HSE06 hybrid DFT run on F_O defect in amorphous InGaZnO₄, at an O site with original bond lengths of 1.89 and 1.89 Å (Ga–O) and 2.20 Å (In–O) (remark: a learned potential made the glass; not checked against measurements; one site in one model; one of its charges may have a lower form; includes a lasting rearrangement of the glass) finished: transition level below conduction band (+1/-1) = -0.78 eV
DD-PBE0 run on self-trapped holes (a peroxide at charge +2) in amorphous Ga-Zn oxide (Ga:Zn = 1:1), on atoms within a few Å of an O site at the top of the valence band, originally bonded to Ga at 1.99 Å, Zn at 2.00 Å, Zn at 2.04 Å, Ga at 2.05 Å (remark: a learned potential made the glass; not checked against measurements, and a related check on crystals missed; one site in one model) finished: transition level below conduction band (+2/0) = 2.59 eV, transition level above valence band (+2/0) = 1.51 eV